DFT results

At the r2SCAN level, the tetragonal Ta₃Ba₂Na₂O₁₀(001) surface in I4/mmm, No. 139 shows a WF of 2.46 eV.

According to r2SCAN, CuGaO₂ (dopant: Mg, doping density: 10^20.6/cm³, growth: 880 °C at anion share 0.7 and Cu share 1) has an acceptor ionisation energy of 0.452 eV.

According to PBE barriers and bonds in kinetic Monte Carlo, the Rh(100) surface kept at 410 K and dosed with copper at 0.05 ML/s has a log₁₀ of the island number density in cm⁻² of 12.04 and an uncovered seed fraction at 1 ML of 8.71 %.

At the the study of a defect (r2SCAN+rVV10, against HSE06's band edges) level, Te vacancy in LaAgTe2 in P3m1 shows a defect formation energy for a midgap Fermi level, minimized over the allowed atomic chemical potentials of 2.65 eV.

According to r2SCAN+rVV10, the (0001) facet of rhombohedral zirconium nitride fluoride (ZrNF) in R3̄m, No. 166 has a VBM depth below vacuum of 6.25 eV.

At the r2SCAN level, the monoclinic Pd₆Ba₂Sb(110) surface in C2/m, No. 12 shows a surface energy of 0.86 J/m^2.

At the r2SCAN level, CaZnSi in P63/mmc shows a density of 3.51 g cm⁻³, a ΔE vs. competing phases of -55 meV per atom, an E_coh per atom of 3.27 eV/atom and a D(E_F) of 0.14 per eV per atom.

At the r2SCAN level, the ThCr2Si2-type Co₂SrSi₂(103) surface (NM calculation) shows a WF of 3.49 eV.